Computed values

## AlS, Ge(Al) defect in a sheet, 1 in 18
HSE results
remark: doubtful
electron affinity: 3.52 eV

## AlTaO4 in C2/m, (110) surface, 7.2 Å film
LAK results
electron affinity: 3.00 eV